DFT results

* tetragonal GaZnCsSb2 [I-4m2]: HSE06 hybrid DFT density 5.31 g/cc, formation energy with respect to competing phases 36 meV per atom
* NaLi3Ag2Sb2 [P-4m2]: r2SCAN meta-GGA calculated band gap Eg 0.50 eV
* SrW2O6 [P1]: r2SCAN+U density 7.73 g/cc
* monoclinic GaHg2Te3I [P2_1]: r2SCAN+rVV10 calculated smallest direct gap 1.16 eV
* orthorhombic Pt6TaHf2 [Cmcm], gap: HSE06, wavelength: 365, period: 100, width: 27, height: 150: Meep, on r2SCAN WGP extinction ratio at 365 nm 56.2 dB, 365 nm transmittance as a wire-grid polarizer 65 %
* rhombohedral MgGe4Se2 [R-3m]: r2SCAN+rVV10 V/N 23.1 Å³/atom
* tetragonal Ni2NdSi2 [I4/mmm]: DFT (PBEsol) (remark: 4f levels left out) calculated band gap Eg 0.00 eV
* CrTiN2 [R-3m]: r2SCAN meta-GGA bulk modulus K 280 GPa
* TiReGe [P-62m]: r2SCAN meta-GGA density 11.33 g/cc, formation energy with respect to competing phases -62 meV per atom, cohesive energy of the solid 5.89 eV atom⁻¹, N(EF) 0.21 per eV per atom
* tetragonal MoTaBa2O6 [P4/mmm]: r2SCAN, from the optical spectrum ħω_p (Drude) 2.00 eV
* orthorhombic MgGeN2 [Pna2_1]: r2SCAN meta-GGA V/N 11.7 Å³/atom
* trigonal Cu6Ge2HI6Br [P3m1]: HSE06+D3 V/N 24.6 Å³/atom
* cubic FeMg3O4 [Pm-3m]: r2SCAN+U total magnetic moment per atom 0.00 μB/atom
* rhombohedral Al2Ga2Hg [R-3m]: r2SCAN+rVV10, from the Fermi surface average plasma frequency 8.75 eV
* cubic Ca2Sr3Ge [P4_132]: r2SCAN meta-GGA formation energy -0.18 eV atom⁻¹
* hexagonal ordered Zr0.25Ti0.75B2 [P6/mmm]: phonons alone in r2SCAN, at 300 K electron MFP at 300 K from r²SCAN 38.1 nm